Simulation summary

formula	case	method	remark	total IAO charge on the outer water molecules [e]
[Co(C3H4N2)(H2O)5]³⁺(aq)	octahedral, singlet, ligand bound by 1 ring N, protonated at ring N; ligand, in any protonation state: imidazole	ωB97M-V/SMD//B3LYP-D4 with 12 explicit outer waters	a species may have a lower form	0.90
aqueous-phase [Mo(C2H6O7P2)(H2O)4]+	octahedral, quartet, ligand bound by 2 phosphoryl O, protonated at alcohol O and phosphoryl O ×2; ligand, in any protonation state: 1-hydroxyethane-1,1-diphosphonate	ωB97M-V/SMD//B3LYP-D4 with 12 explicit outer waters	-	0.54
[Cu(H3SiO4)2]- in aqueous media	linear, singlet, ligand bound by 2 O, protonated at O ×6; ligand, in any protonation state: silicate	ωB97M-V/SMD//B3LYP-D4 with 12 explicit outer waters	-	-0.13
aqueous-phase [Cu(C5HF6O2)(H2O)4]+	octahedral, doublet, ligand bound by 2 carbonyl O; ligand, in any protonation state: hexafluoroacetylacetonate	ωB97M-V/SMD//B3LYP-D4 with 12 explicit outer waters	-	0.43